Simulation summary

[HSE] Cu8O7 (space group Cm, monoclinic): magnitude of the largest Cu magnetic moment within atomic spheres = 0.71 μ_B, magnitude of the largest O magnetic moment within atomic spheres = 0.40 μ_B
[HSE] TlCeCu2F8 (space group I422, tetragonal): magnitude of the largest Ce magnetic moment within atomic spheres = 0.93 μ_B, magnitude of the largest Cu magnetic moment within atomic spheres = 0.81 μ_B
[HSE] KNiSnS3 (space group P21/m, monoclinic): magnitude of the largest Ni magnetic moment within atomic spheres = 1.09 μ_B, magnitude of the largest S magnetic moment within atomic spheres = 0.13 μ_B
[HSE] Sr2MnO4 (space group P21/c): magnitude of the largest Mn magnetic moment within atomic spheres = 2.33 μ_B [experiment: Sr2MnO4 (K2NiF4 type, I4/mmm): ordered moment 2.42 μB (for Mn, along c, neutron diffraction)]